First-principles data

r2SCAN run on lanthanum yttrium lutetium oxide La3Y2LuO9 (P3m1, #156), under biaxial strain of -1.5% in the (10-10) plane (remark: doubtful) finished: hole mass (harmonic mean over directions) = 4.038 m_e
PBEsol run on Ba2SrCaS4 (P2/m) finished: hole mass (harmonic mean over directions) = 0.548 m_e, shear modulus (Hill average) = 30.07 GPa, Young's modulus (Hill average) = 75.37 GPa, Poisson's ratio (Hill average) = 0.253, longitudinal speed of sound in a polycrystal = 4.812 km/s
PBEsol run on zincite (zinc oxide), under biaxial strain of +1.2% in the (10-10) plane finished: hole mass (harmonic mean over directions) = 0.414 m_e, energy relative to the unstrained cell = 1.470 meV/atom, mean in-plane stress, positive in tension = 2.205 GPa [lab value: unstrained ZnO (P63mc): hole mass 0.59 m_e (overall value)]
r2SCAN run on C4H6O2 (Fdd2, #43), under 2 GPa pressure finished: hole mass (harmonic mean over directions) = 3.714 m_e
TASK run on AsSeF (P63mc) finished: hole mass (harmonic mean over directions) = 1.153 m_e
r2SCAN run on KAsSeTe (R3m, #160) (remark: doubtful) finished: hole mass (harmonic mean over directions) = 1.142 m_e
rSCAN run on α-V2O5 (Pmmn), +4.5% shear strain between [001] and [010] finished: hole mass (harmonic mean over directions) = 2.513 m_e
HISS run on lanthanum tungsten oxide La2WO6 (Pmn21, #31), (001)-plane biaxial strain: -2.25%, cell clamped out of plane (remark: doubtful) finished: hole mass (harmonic mean over directions) = 2.288 m_e
LAK run on bismuth niobate (Cmc21, #36), uniaxially strained by -1% along [010] finished: hole mass (harmonic mean over directions) = 1.515 m_e
rVV10 run on F (R-3m) (remark: doubtful: two programs disagree under rVV10) finished: hole mass (harmonic mean over directions) = 3.695 m_e
PBEsol run on CuAlSeS (P-4) finished: hole mass (harmonic mean over directions) = 0.523 m_e
HSE06+D3 run on TeAsBr (C2/m, #12), lattice parameters set to TeAsI values (remark: doubtful) finished: hole mass (harmonic mean over directions) = 0.885 m_e